the gas-phase conversion of Ta(N(CH3)2)5 to Ta(N(CH3)2)4(SiHCl2) by SiH2Cl2 with elimination of HN(CH3)2 was studied in ωB97X-D3(BJ), where its Ta-Si bond length in the first product (bond formed by the reaction) equals 2.63 Å, its Mayer bond order of the new Ta-Si bond in the first product equals 0.82, its first product's Hirshfeld charge on tantalum equals 0.60 e, its H-N bond length in the second product (bond formed by the reaction) equals 1.01 Å and its Mayer bond order of the second product's new hydrogen–nitrogen bond equals 0.98.